At the r²SCAN+rVV10 level, the ligand transfer Cl* + Al(CH3)3 → CH3* + AlCl(CH3)2, which hands CH3 to a top Mg atom (originally bonded to 5 Cl) on MgCl2 (10-14) (cell area 1.56 nm²) shows a C-Mg distance of the newly formed bond in the product of 2.24 angstrom.